amorphous In-Ga oxide (In:Ga = 1:5), O atom (bonded to 3 Ga; 3.62 Å from the defect) at interstitial H (charge +1; as a hydroxyl; nearest metals Ga at 2.3 Å, Ga at 2.6 Å, Ga at 2.8 Å, Ga at 2.8 Å and Ga at 2.8 Å); HSE06 on r2SCAN geometries (remark: such values missed their lab check; a learned potential made the glass); ¹⁷O C_Q 6.15 MHz
MgZnO2 (space group 26, Pmc2₁) with an Ce concentration of 6.6×10²⁰ cm⁻³ on Mg sites (3.12% of them), ordered alloy, neutral dopants in a periodic supercell, undoped r2SCAN lattice parameters, without SOC; r²SCAN (remark: not checked against measurements); calculated band gap E_g of the undoped host 2.659 eV
(0001)-oriented wurtzite-type ZnO between Mo-terminated MoN(0001) electrodes at zero bias, 8 cation planes thick, NiAs-type MoN strained to fit the film, single domain; r2SCAN+rVV10 (remark: this method missed its lab check; an interface reacted; a band edge is near the Fermi level in r2SCAN+rVV10, so carriers may spill into the film; includes any change in the interface's bonding); electron barrier change ΔΦ_n upon polarization switching (away from the electrode minus toward it) 0.23 eV; eff. screening length 0.012 Å
P-site vacancy close to the Al2O3/InP(001) interface (In-terminated substrate), 1.9 Å into the InP from interface 2, the lower cation-terminated (001) face of InP against Al2O3, at a site bonded to 4 In, Fermi level at the VBM of InP, against black P; HISS (remark: one site in one model; the defect moves or rebonds away from this site; includes a wider rearrangement of the stack; not checked against measurements); formation energy of the +3 charge state -2.22 eV; formation energy of the +2 charge state -0.91 eV; formation energy of the +1 charge state 0.38 eV
4H-carborundum, (Sc_Si–C_i) defect complex, Si(k) site, total magnetization 0 μ_B (q = +3) and 1 μ_B (q = +2); r²SCAN (remark: the same atoms are lower as another defect; one charge is never the lowest (negative U); an unsure charge correction; one charge would lose its carrier to a band; such energies were too low in their lab check); vertical emission energy for radiative electron capture at charge state +3 2.23 eV; Franck-Condon photoionization energy for hole release from charge +3 0.37 eV
ZrSiO4 (I41/amd), Al on Si's site next to interstitial H, charge +1, spin 1/2, about C1 symmetry, nucleus: O with 1 Si at 1.63 Å and 2 Zr at 2.12 to 2.33 Å, 2.85 Å from the atom with the most spin; HSE06; ¹⁷O principal hyperfine coupling constant (smallest in magnitude) 0.26 MHz; oxygen-17 hyperfine interaction tensor eigenvalue with the middle absolute value 0.38 MHz; ¹⁷O principal hyperfine coupling constant (largest in magnitude) -12.6 MHz; core-polarisation term of the isotropic ¹⁷O HFCC 3.34 MHz
(2×1)-reconstructed silicon (100) surface with one bromine atom bonded to each dimer atom, one impact of a neutral 35 eV Ar atom, incident normally, aim point 0.1 Å from the uppermost atom, Br, path passing Br 2.1 Å above the top at 0.10 Å and Si at the top at 0.70 Å, slab at 0 K, at the instant the projectile feels the largest force; r²SCAN (remark: not checked against measurements; one trajectory, not a mean); relative potential energy (reference: substrate at rest, projectile far from the surface) 24.53 eV
a-InGaZnO4 (cooling rate 3 K/ps), O atom (bonded to 1 In, 2 Ga and 1 Zn; 2.59 Å from the defect) at an O vacancy holding one H (charge -1; as H on metal; the missing O was bonded to 2 Ga and 2 Zn; nearest metals Ga at 1.6 Å, Zn at 1.7 Å, Zn at 2.0 Å, Ga at 2.5 Å and Zn at 3.4 Å); r²SCAN (remark: such values missed their lab check; a learned potential made the glass; it may ionize in a larger cell; metals trap two of the electrons, and in HSE06 such forms are almost never as stable as charge +1); ¹⁷O C_Q -4.10 MHz; η_Q 0.53
Si₂Ge≡Si• defect at a HfO2/SiO2 dielectric on Si0.75Ge0.25(001) pseudomorphic to Si, 0.4 Å into the Si0.75Ge0.25 from interface 1, the upper (001) face of Si0.75Ge0.25 against SiO2, total charge 0, reaction: Si-H + HF → Si-F + H2; HISS + transition-state theory with a kT/h prefactor (remark: one path at one site in one model; the molecule starts bonded to another atom; not checked against measurements); decadic logarithm of the forward rate constant in 1/s, corrected for zero-point energy, at 125 °C -17.1; decadic logarithm of the forward rate constant in 1/s, corrected for zero-point energy, at 400 °C -4.6
amorphous In-Zn-O with In:Zn = 1:2, In atom (bonded to 5 O at 2.08 to 2.29 Å), quenched structure 7, no defects; r2SCAN with semicore states (remark: such values missed their lab check, which had only other elements; a learned potential made the glass); quadrupole coupling constant C_Q of ¹¹⁵In 385 MHz
amorphous In-Ga-Zn oxide (In:Ga:Zn = 1:3:2), O atom (bonded to 2 Ga and 2 Zn; 2.53 Å from the defect) at an O vacancy with one H 2.6 Å away (charge -1; as H on metal; the missing O was bonded to 1 Ga and 3 Zn; the metals nearest to the vacant site are Ga at 1.5 Å, Zn at 1.7 Å, Zn at 1.8 Å, Zn at 3.0 Å and Ga at 3.3 Å); HSE06 on r2SCAN geometries (remark: such values missed their lab check; a learned potential made the glass; metals trap two of the electrons, and in HSE06 such forms are almost never as stable as charge +1; the sign means little, as η is near 1); ¹⁷O C_Q 1.78 MHz
the aqueous conversion of [Fe(C5H8NO4)(OH)(H2O)3]⁺ (octahedral, sextet, ligand bound by 1 amine N and 1 carboxyl O, protonated at carboxyl O) to [Fe(C5H8NO4)(OH)(H2O)4]⁺ (octahedral, sextet, ligand bound by 1 carboxyl O, protonated at amine N), balanced by liquid water; ligand, in any protonation state: L-glutamate; PBE0-D3(BJ)/SMD//B3LYP-D4 with no outer waters (remark: not checked against measurements); standard Gibbs energy change (ΔG°, 25 °C) 10.2 kJ mol⁻¹
GaN (gallium mononitride), (As_N–v_N) defect complex, overall spin moment 0 μB when the defect charge is +1, 1 μB when it is 0, metastable arrangement when it is +1; HSE06 (remark: such barriers missed their lab check, and real ones can be far lower); classical e⁻ capture barrier (CCD curve crossing, q_initial = +1) 0.01 eV; non-radiative electron-capture barrier by Marcus theory, starting from charge state +1 0.01 eV; classical thermal barrier for hole capture from the 1D configuration-coordinate model, starting charge state 0 1.49 eV; E_b (Marcus), hole capture, q = 0 1.18 eV
chlorine at the [1-10] tilt Σ3 (112) symmetric coincidence-site-lattice grain boundary in BCC W, 1 solute atom per 0.74 nm²; GGA-PBEsol (remark: only its sign in r2SCAN was checked against measurements); Δ(2γ_int) per solute atom in the Rice-Wang model, solute in the as-cleaved position (negative = embrittling) -5.26 eV
bond-breaking step CH3CH2I* → CH3CHI* + hydrogen adatom on rhodium (111) with a preadsorbed CH2CHCH2 density of 3.0 nm⁻², lateral cell area: 1.01 nm²; harmonic transition-state theory on r2SCAN+rVV10//rev-vdW-DF2 (remark: the same calculation in rev-vdW-DF2 missed its lab check on clean surfaces' barriers; the barrier may be too high, as the path starts above the reactants' lowest state; the slab's lower magnetic state isn't used); decadic logarithm of the forward rate coefficient in s⁻¹ at 200 °C 3.5; decadic logarithm of the forward rate coefficient in s⁻¹ at 300 °C 5.0; decadic logarithm of the forward rate coefficient in s⁻¹ at 400 °C 6.1
F_O in a-Ga2O3, O site, d(Ga–O) = 1.90, 1.90, 1.98 Å in the defect-free cell; HSE06 (remark: a learned potential made the glass; not checked against measurements; one site in one model); Fermi level, counted upwards from the conduction band minimum, at which the ion takes two electrons and parts into a neutral O vacancy and a distant ion (charge +1) 0.10 eV
layered hexagonal (held flat) GaN with In on 16.7% of the cation sites, clamped to the wurtzite phase's (0001) plane at +1% biaxial strain, one quasi-random Ga40In8N48 cell; HSE06 on r2SCAN+rVV10 geometries (remark: this method missed its lab check); calculated E_gap (counting any defect levels) 2.65 eV
wurtzite AlN with Ti replacing Al at the 180° domain wall on (10-10), inversion boundary IDB* with zigzag structure, defect with q = +1, periodic wall area 185 Å² per defect, wall moved without bending; PBEsol on r2SCAN+rVV10 geometries (remark: not checked against measurements; uncorrected for its images' field, which can attract the wall); E_b (wall step through the defect, easier direction) 5.157 eV; barrier to the wall stepping through the defect in the less favourable direction 5.187 eV; E_a for domain-wall motion past the defect (overall, easy direction) 5.666 eV; overall migration barrier of the domain wall past the defect in the harder direction 5.666 eV
SiO2(101) (α-cristobalite, 4.9 single silanols/nm²), band of the Si-O stretch of OH bonded to Si (mixed with the bend of OH bonded to Si; motion of the slab's own bonds; the lower in wavenumber of 2 such; one mode per cell) at the reacting site before the step Ga-O-H* + HfCl4 → Ga-O-HfCl3* + HCl (earlier: GaMe3 binds at O-H and loses Me as CH4, then H2O replaces the grafted group's Me with OH, releasing CH4 (twice)), A_cell = 1.6 nm²; rev-vdW-DF2 (remark: not checked against measurements); IR intensity per cell with the field normal to the surface 6.9 km/mol
GaP (gallium monophosphide), As_Ga, overall spin moment 0 μB when the defect charge is 0, 1 μB when it is -1; DD-r2SCAN (remark: other motions may carry the capture; the carrier changes its orbital on the way; from an extrapolated curve; such barriers missed their lab check, and real ones can be far lower); E_b (Marcus), hole capture, q = -1 1.15 eV
a shorted capacitor of tetragonal (P42/nmc) ZrO2 (100) between RuAl(110) electrodes, 8 cation planes thick, clamped to the polar phase's lattice, pseudocubic indices, fourfold axis in the plane along the polar phase's long axis, CsCl-type RuAl strained to fit the film, abrupt single-domain model; TASK on r2SCAN+rVV10 geometries (remark: the same calculation in HSE06 missed its lab check); average electron Schottky barrier of the top and bottom interfaces 1.42 eV; valence band offset to the electrode Fermi level, averaged over both interfaces 3.91 eV
amorphous In-Ga-O with In:Ga = 3:1, O atom (bonded to 4 In; 3.82 Å from the defect) at interstitial H (charge -1; as a hydroxyl; nearest metals In at 2.6 Å, In at 2.6 Å, In at 3.0 Å, In at 3.0 Å and Ga at 3.2 Å); r²SCAN (remark: such values missed their lab check; a learned potential made the glass; it may ionize in a larger cell; metals trap two of the electrons, and in HSE06 such forms are almost never as stable as charge +1; includes a lasting rearrangement of the glass); ¹⁷O C_Q -1.17 MHz; η_Q 0.88
amorphous Ta2O5 with 4.7 OH per nm², surface O atom (bonded to H and Ta, and to Ti of the adsorbate; donating an H bond to O; 1.1 Å below the adsorbate-free surface's top heavy atom) beside the adsorbed product of the step O-H* + Ti(OiPr)4 → O-Ti(OiPr)3* + iPrOH, coverage 0.79 per nm²; r2SCAN ΔSCF on r2SCAN+rVV10 geometries (remark: its lab check passed, but had no case like this; one small patch, and a learned potential made the glass; the surface is metastable, as it has a lower form; the product may have lower forms); E_B(O 1s) (adsorbate-free surface E_vac = 0, calibrated to one experimental line) 535.99 eV; O 1s CLS relative to the substrate component 0.75 eV; O 1s CLS in the initial-state approximation, relative to the substrate peak -0.04 eV; O 1s final-state shift vs. the substrate line 0.79 eV
Ti(CH3O)3Cl + CH3OH → Ti(CH3O)4 + HCl (gas-phase protonolysis); r2SCAN-D4//ωB97X-D3(BJ) (remark: the same calculation in ωB97M-V missed its lab check on transition metals' reaction enthalpies); H(products) − H(reactants) at 298 K 33.1 kJ mol⁻¹
V_O+H complex in a-InSnO with In:Sn = 5:1; DD-PBE0 (remark: a learned potential made the glass; not checked against measurements); standard deviation among sites of the energy per H to fill the vacancy from gaseous H2, empty vacancy at q = 0, filled vacancy at q = +1, Fermi level at the conduction band edge 0.88 eV; standard deviation among sites of the energy per H to fill the vacancy from gaseous H2, empty vacancy at q = +2, filled vacancy at q = +1, Fermi level at the conduction band edge 0.43 eV
amorphous In-Ga-O with In:Ga = 2:1, O atom (neighbours In at 2.05 Å (which has 4 O), Ga at 2.16 Å (5 O), In at 2.19 Å (5 O), In at 2.53 Å (6 O)), pristine structure from quench run 6, 1 eV line broadening, absolute energy scale set by the measured peak of ZnO; LAK with a full core hole on r2SCAN geometries (remark: such values missed their lab check; a learned potential made the glass); E_onset (O K-edge, σ = 0.25 Mb) 530.93 eV; normalized first moment of the O K-edge XAS spectrum over 528–548 eV 538.12 eV; position of the 1st of 3 absorption peaks at the O K edge 533.2 eV; O K-edge XAS peak position (peak 2 of 3) 536.8 eV; O K-edge absorption peak energy (3rd of 3 peaks) 540.8 eV
SF6 on a single free h-BN sheet, non-dissociative adsorption, θ = 0.74 nm⁻²; RPBE-D3//r2SCAN+rVV10 (remark: not checked against measurements); adsorption energy, negative when adsorption is favourable -0.17 eV
zinc-blende GaAs (F-43m), interstitial N, charge -1, Cs symmetry, local vibrational mode: the highest of 3; r²SCAN; ν_harm 810 cm⁻¹; harmonic vibrational frequency (64-site supercell, single k-point) 818 cm⁻¹; harmonic wavenumber after ¹⁴N → ¹⁵N isotopic substitution at the defect N atom 785 cm⁻¹
antipolar orthorhombic Pbca HfO2 with cation fractions of 6.25% lanthanum and 6.25% tantalum, in-plane lattice fixed to the polar phase's (001) plane at 0% biaxial strain, most stable orientation of this phase, one Hf28La2Ta2O64 special quasirandom structure; r2SCAN+rVV10; ECN of La 6.9; d_mean(La), bond length 2.369 Å; ECN of Hf 6.8; d_mean(Hf), bond length 2.136 Å; ECN of Ta 6.8; d_mean(Ta), bond length 2.053 Å
adsorbed cyclo[C(CH3)(SiCl3)CHCHCHCH] → adsorbed methylcyclopentadienyl + adsorbed SiCl3 on HfSi(210), Si-terminated, axes b < c < a; harmonic transition-state theory on r2SCAN+rVV10//rev-vdW-DF2 (remark: the same calculation in rev-vdW-DF2 missed its lab check on barriers); decadic logarithm of the forward rate coefficient in s⁻¹ at 200 °C 2.1; decadic logarithm of the forward rate coefficient in s⁻¹ at 300 °C 4.1; decadic logarithm of the forward rate coefficient in s⁻¹ at 400 °C 5.5; log₁₀(k_−1/s⁻¹), reverse step, per site with θ = 1 for each reacting adsorbate, T = 300 °C -15.6; log10 of the reactive sticking coefficient at 300 °C -3.8
rs-GaN with 25 cation% Zn and 8.33 cation% Mo, zero stress, one Ga32Zn12Mo4N48 special quasirandom structure (SQS); r2SCAN+rVV10 (remark: this method missed its lab check; an electronic state is unsure; a structure has almost no gap, so the k-mesh may be too coarse); total energy relative to the wurtzite structure 618.7 meV per formula unit
ordered Hf0.5Zr0.5O2 (Pc), (Al_Zr–H_i) defect complex, polar orthorhombic phase, Hf and Zr in alternate (001) planes, charge -1, spin 1/2, about C1 symmetry, nucleus: Hf with 7 O at 2.05 to 2.27 Å, 3.28 Å from the atom with the most spin; DD-PBE0 on HSE06 geometries (remark: this charge is never the stable one); Voronoi spin population of the atom 0.105 electrons